First-principles data

Within WC, a (110) film of Sr3CaZn2 (about 8 Å thick, with Cd for the outermost Ca) is found to have a work function of 1.31 eV.
Within r2SCAN+SOC, Na substituting for Rb (NaRb) in ordered Cs₁.₅Rb₀.₅KBi in #156 (1-in-4 replacement) (remark: doubtful: it includes the strain energy of another functional's geometry) is found to have a substitution energy of 0.35 eV.
Within TASK, ScInS₂ (112̄0) in #166 (3.7 Å slab) is found to have a calculated smallest direct gap of 3.191 eV.
Within PET-MAD-S 1.6 (machine-learned potential), PbCd₂ZnSe₄ (010) in #8 (6.4 Å slab) is found to have a surface energy of 0.26 J/m2.
La₂Sr₂Zn in #69 was studied in r2SCAN meta-GGA, where its lattice constant a equals 5.562 Å, its lattice constant b equals 5.563 Å, its lattice constant c equals 26.14 Å, its density equals 4.258 g/cm³, its mean distance to the nearest neighbour equals 3.485 Å and its mean distance from La to its 13 nearest neighbours equals 3.751 Å.
Within PET-OMat-S (machine-learned potential), Se substituting for Cu (SeCu) in SrCu₂O₂ in #70 (1-in-12 replacement) is found to have a substitution energy of 0.71 eV.
Al substituting for Cu in hcp Cu in P63/mmc (under +1.5% of biaxial strain in the (0001) plane, 1 in 36) was studied in SG4 (remark: doubtful), where its density of states within about 0.4 eV of the Fermi level equals 0.336 states/eV per atom.
Within HSE06 hybrid DFT, Ra₂TlTaO₆ in #225 is found to have a mean electron effective mass of 0.34 m_e.
A neutral Ge vacancy defect (VGe) in ordered HgSn₀.₅Ge₀.₅As₂ in #82 (32-site supercell, all Δμ = 0 relative to the elemental phases) was studied in r2SCAN meta-GGA, where its formation energy equals 1.84 eV.
Within DFT-LDA, a film with its surfaces parallel to the (001) planes of TaPd₂ (~12 Å thick, outermost Pd replaced by Ag) is found to have a calculated band gap of 0.00 eV.
Within DFT (PBEsol), La₃Fe₂N₃P₂ in #139 is found to have a bulk modulus of 169 GPa.
A neutral Nb vacancy defect (VNb) (site 1 of 2) in ordered NbW₀.₅Mo₀.₅Si₄ in #35 (36-atom simulation cell) was studied in HSE06 hybrid DFT, where its density of states within about 0.4 eV of the Fermi level equals 0.236 states/eV per atom.
Within SCAN+rVV10, a neutral N vacancy defect (VN) in TiNb₃CN₃ in #221 (32-atom simulation cell) is found to have a density of states within about 0.4 eV of the Fermi level of 0.424 states/eV per atom.
A freestanding sheet of RhSbSe₄ in #12 (1-layer slab) was studied in rVV10, where its cleavage energy equals 0.44 J/m2.
Within PET-OMAD-S (machine-learned potential), neutral antisite Ti on the Hf sublattice (TiHf) in Hf₂Ti₃Rh in #166 (24-site supercell, all Δμ = 0 relative to the elemental phases) is found to have a formation energy of 0.28 eV.
A neutral O vacancy defect (VO) (site 2 of 3) in BaZrSiO₅ in #15 (32-atom simulation cell) was studied in DD-RSH-CAM, where its calculated widest gap near the Fermi level equals 4.500 eV and its calculated gap between filled and empty levels equals 4.500 eV.
A neutral In vacancy defect (VIn) in Y₃Cu₂In₃ in #157 (24-atom simulation cell) was studied in r2SCAN meta-GGA, where its mean outward shift of the defect site's first shell of neighbours equals -0.037 Å and its largest shift of a host atom equals 0.266 Å.
Within optB88-vdW, neutral antisite Zr on the Nb sublattice (ZrNb) in ZrNb₂P in #63 (24-site supercell, all Δμ = 0 relative to the elemental phases) (remark: doubtful: it includes the strain energy of another functional's geometry) is found to have a formation energy of 0.06 eV.
Se substituting for Bi in BaMn2Bi2 in I4/mmm (1 in 10) was studied in DFT (PBEsol) (remark: not the ground state; doubtful: it relaxed to a cell whose proportions differ from the given one's by over 8%), where its substitution energy equals -1.38 eV.
iron in #225 was studied in HISS, where its largest spin moment on one atom equals 2.999 μB. When Fe (γ (fcc)) is measured, the ordered moment is 0.7 μB (for Fe, precipitates in fcc copper, 1.5-4.6 K, neutron diffraction).
W₄Mo₄Cr (100) in #69 (8.8 Å slab) was studied in DFT (PBEsol) (remark: doubtful), where its density of states within about 0.2 eV of the Fermi level equals 0.798 states/eV per atom.
NpPt (010) in #63 (10.3 Å slab) was studied in DFT-LDA, where its density of states within about 0.2 eV of the Fermi level equals 4.037 states/eV per atom, its spin polarisation near the Fermi level equals 83.69 % and its largest spin moment on one atom equals 3.565 μB.
The (001) surface of Ca4PdIn in C2/c (5.6 Å film) was studied in r2SCAN+SOC, where its density of states within about 0.2 eV of the Fermi level equals 0.661 states/eV per atom.
As substituting for Si (AsSi) (site 1 of 4) in MnFe₃Si₈ in #123 (doped with 12.5% arsenic) was studied in r2SCAN meta-GGA, where its density of states within about 0.4 eV of the Fermi level equals 0.361 states/eV per atom, its spin polarisation near the Fermi level equals -9.29 %, its net spin moment of the cell equals 0.192 μB and its largest spin moment on one atom equals 0.644 μB.